Computed values

Within BEEF-vdW on rescaled rev-vdW-DF2 geometries, O/Pt(111) (O areal density 2.1 nm⁻², minimum-energy site) (remark: the same calculation in rev-vdW-DF2 missed its lab check on pure metals) is found to have an adsorption energy Ead of oxygen with μ_O = E(H2O) − E(H2) (gas-phase molecules, Ead < 0 exothermic) of 1.26 eV. one Ne atom on free-standing pristine monolayer 1H-WS2 was studied in HSE06-D3(BJ) on r²SCAN+rVV10 geometries (remark: r2SCAN+rVV10 missed its lab check on the few such cases measured), where its ΔE_ads in the physisorption well (negative when bound) equals -0.038 eV and its energy in the potential well inside the pore with respect to the isolated gas species equals 9.33 eV. Within BEEF-vdW on rescaled rev-vdW-DF2 geometries, atomic B on the Si-terminated TaSi2(10-12) surface (1.0 B atoms/nm², most stable site) (remark: the same calculation in rev-vdW-DF2 missed its lab check on pure metals) is found to have a binding energy of B to the surface with respect to gaseous BH3 minus 3/2 H2 (negative when exothermic) of -0.81 eV. Within RPBE on rescaled rev-vdW-DF2 geometries, H* on Al-terminated RuAl(100) (H areal density 1.4 nm⁻², minimum-energy site) (remark: the same calculation in rev-vdW-DF2 missed its lab check on pure metals) is found to have a dissociative adsorption energy of gaseous H2 per H atom (negative for exothermic adsorption) of -0.16 eV. Within rev-vdW-DF2 on r²SCAN+rVV10 geometries, a lone NH3 molecule on a substrate-free, pristine SiO2 sheet with the hexagonal bilayer structure (remark: r2SCAN+rVV10 missed its lab check on the few such cases measured) is found to have a ΔE_ads in the physisorption well (negative when bound) of -0.131 eV and an energy in the potential well inside the pore with respect to the isolated gas species of -0.035 eV. AlMe3 adsorbed on bare Mo(110) (coverage 0.89 per nm², intact) was studied in r²SCAN+rVV10 (remark: this method missed its lab check; at best metastable, as a reacted form is lower in r2SCAN+rVV10), where its ΔE_ads relative to ½ Al2(CH3)6(g) equals -1.59 eV. Within rev-vdW-DF2 on r²SCAN+rVV10 geometries, one He atom on defective freestanding ML h-BN (single V_B) (remark: r2SCAN+rVV10 missed its lab check on the few such cases measured) is found to have a ΔE_ads in the physisorption well (negative when bound) of -0.022 eV. Within RPBE-D3(0) on r²SCAN+rVV10 geometries, a single N2 molecule on a free-standing nanoporous h-BN monolayer (one N and its three nearest neighbours removed, 6 pore-edge atoms substituted by O) (remark: r2SCAN+rVV10 missed its lab check on the few such cases measured) is found to have a ΔE_ads in the physisorption well (negative when bound) of -0.132 eV. Within r²SCAN+rVV10, AlMe3 adsorbed on hydroxylated monoclinic HfO2(-111), with 2.3 terminal OH and 2.3 bridging OH per nm² (undissociated, 0.76 molecules/nm²) (remark: not checked against measurements) is found to have a ΔE_ads relative to ½ Al2(CH3)6(g) of -1.61 eV. Within r²SCAN+rVV10, the reaction GaCH3(g) → GaCH3* (adsorption of a growth species) on clean AlN(11-20) (1.07 nm² cell) (remark: not checked against measurements) is found to have an adsorption energy (negative if bound) of -2.57 eV. AlMe2Cl adsorbed on zinc-blende ZnS(110), with one H2S for each top Zn, a third of them split into SH and H (undissociated, 0.82 molecules/nm²) was studied in rev-vdW-DF2//r²SCAN+rVV10 (remark: not checked against measurements), where its energy of adsorption from one-half of an isolated [(CH3)2AlCl]2 molecule equals -0.54 eV. BH3 adsorbed on bare Si(100), with buckled dimers (p(2×2)) (coverage 0.85 per nm², intact) was studied in ωB97M-V//r²SCAN+rVV10 (remark: the same calculation in r2SCAN+rVV10 missed its lab check; partly dissociated, with a bond stretched by over 18%), where its adsorption energy referenced to half a gas-phase B2H6 molecule equals -1.12 eV. AlCl3 on clean anatase TiO2(001) (undissociated, 0.78 molecules/nm²) was studied in rev-vdW-DF2//r²SCAN+rVV10 (remark: not checked against measurements; partly dissociated, with a bond stretched by over 18%; the real surface's reconstruction is left out; a bond of the surface opens), where its adsorption energy referenced to half a gas-phase Al2Cl6 molecule equals -3.33 eV. Within RPBE-D3(0) on r²SCAN+rVV10 geometries, one H2 molecule on free-standing monolayer 1H-MoS2 with one Mo vacancy (remark: r2SCAN+rVV10 missed its lab check on the few such cases measured; the molecule can also react with the sheet) is found to have a ΔE_ads in the physisorption well (negative when bound) of -0.056 eV. The reaction GaCl(g) → GaCl* (adsorption of a growth species) on clean InP(110) (1.47 nm² cell) was studied in rev-vdW-DF2//r²SCAN+rVV10 (remark: not checked against measurements), where its adsorption energy (negative if bound) equals -1.30 eV. Within rev-vdW-DF2 on r²SCAN+rVV10 geometries, one Xe atom on free-standing monolayer h-BN with a four-atom hole (one N and its three neighbours) whose 6 rim atoms are replaced by O (remark: r2SCAN+rVV10 missed its lab check on the few such cases measured) is found to have a ΔE_ads in the physisorption well (negative when bound) of -0.171 eV.